Calculated properties

Cd4Te2SeS [I-42m]
functional: r2SCAN+rVV10
formation energy from the elements: -0.61 eV atom⁻¹

Mg2CdSe3 [P6_3mc]
functional: r2SCAN+rVV10
net magnetization: 0.00 Bohr magnetons per atom

AgZnInTe3 [C222]
functional: r2SCAN+rVV10
calculated bandgap: 0.59 eV

MnIn8Ga7Al16O48 [C2]
functional: DFT-r2SCAN
remark: the magnetic order is undecided
largest atomic magnetic moment: 3.16 μB
saturation magnetization: 0.05 T
energy by which FM order is favored over the best competing order: 0.0 meV per magnetic atom

(111) Ni3RhSi8 surface [Pm-3m]
functional: RPBE
E_ads(H) from RPBE: -0.02 eV

PbZn15O16 [Cm]
functional: B3LYP
calculated band gap with SOC: 2.64 eV
ρ: 5.89 g/cm^3
ΔE vs. competing phases: 39 meV per atom

CsCu2VSe4 [Ama2]
functional: r2SCANh
net magnetization: 0.00 Bohr magnetons per atom

Sc4O4S3 [Amm2]
functional: r2SCAN+rVV10
formation energy from the elements: -3.05 eV atom⁻¹

(221) V8N surface [C2/m]
functional: DFT-r2SCAN
surface energy per unit area: 2.63 J m⁻²

Sc3Co2Ga9 [Immm]
functional: DFT-r2SCAN
volume per atom: 15.7 Å^3/atom

Cs8Cd7In8WF48 [Cm]
functional: DFT-r2SCAN
B0: 33 GPa

As4Se3 [Pnma]
functional: r2SCAN+rVV10
volume per atom: 28.4 Å^3/atom

(10-14) Y2SiTe surface [R-3m]
functional: DFT-r2SCAN
work function Φ: 3.94 eV

(10-2) As4S4 surface [C2/c]
functional: r2SCAN+rVV10
surface energy per unit area: 0.19 J m⁻²

Mg16Cd7SnTe8Se16 [Pm]
functional: HSEsol
volume per atom: 28.8 Å^3/atom

W2O3(PO4)2 [P2_1/m]
functional: DFT-r2SCAN
formation energy from the elements: -2.31 eV atom⁻¹

wurtzite-stannite Cu2CdGeS4 [Pmn21], gap: HSE06, wavelength: 589, thickness: 500
functional: an independent-particle absorption spectrum (r2SCAN, shifted to HSE06's gap)
calculated absorption onset relative to the band gap: 0.11 eV
refractive index at a wavelength of 589 nm: 2.84
birefringence at a wavelength of 589 nm: 0.193

chalcopyrite CuGaTe2 [I-42d], V(Ga)⁰
functional: DFT-r2SCAN
vacancy-induced change in total magnetic moment: 0.00 μB

Sr8Cu7ZnF32 [Immm]
functional: r2SCAN+U
formation energy from the elements: -3.12 eV atom⁻¹

NaSb(PO4)2 [C2/m]
functional: DFT-r2SCAN
high-frequency dielectric constant ε∞ (r2SCAN): 2.77

ZnIn2SnP4 [I-42m], Cr(Sn)
functional: the study of a defect (r2SCAN, against HSE06's band edges)
defect formation enthalpy at mid-gap EF under the growth conditions most favourable to the defect: 1.47 eV

CdSb2S4 [C2/m]
functional: r2SCAN+rVV10
ρ: 4.27 g/cm^3
ΔE vs. competing phases: 26 meV per atom
cohesive energy Ec: 3.17 eV atom⁻¹

Tb2PdGe2 [C2/m]
functional: r2SCAN+rVV10
elongation of the equilibrium crystal shape: 1.1
Wulff shape flatness: 1.2
area fraction of the dominant facet family in the Wulff shape: 21 %
mean surface energy of the equilibrium morphology: 1.40 J m⁻²
formation energy ΔEf for a 5 nm crystallite: -0.808 eV atom⁻¹
sphericity of the equilibrium crystal shape: 0.93

CaTi3O [Cmcm]
functional: DFT-r2SCAN
remark: the magnetic order is undecided
largest atomic magnetic moment: 0.04 μB
saturation magnetization: 0.03 T
magnitude of the spin polarization at the Fermi level: 16 %
energy by which FM order is favored over the best competing order: 1 meV per magnetic atom

CdIr2O6 [P-31m]
functional: DFT-r2SCAN
volume per atom: 12.3 Å^3/atom

Er3Co2Ga9 [Immm]
functional: DFT-r2SCAN
volume per atom: 16.8 Å^3/atom

YCo9Si4 [I4/mcm]
functional: r2SCAN, from the Fermi surface
mean plasma frequency: 2.43 eV

(10-12) Zr5Pb3Sn surface [P6_3/mcm]
functional: DFT-r2SCAN
work function Φ: 3.80 eV

P4O3S6 [P21/m]
functional: DFT-r2SCAN
high-frequency dielectric constant ε∞ (r2SCAN): 3.76

Pb2MgUO6 [P2_1/c]
functional: a search for surface states (r2SCAN)
remark: may differ on a face or cut of like energy
calculated extent of unoccupied surface states into the band gap: 0.00 eV
calculated extent of occupied surface states into the band gap: 0.00 eV
calculated energy range of the band gap covered by surface states: 0.00 eV

K4ZnAs2 [R-3m]
functional: DFT-r2SCAN
net magnetization: 0.00 Bohr magnetons per atom

KAlTe2 [I4/mcm]
functional: DD-RSH-CAM
bandgap calculated with the DD-RSH-CAM functional: 2.85 eV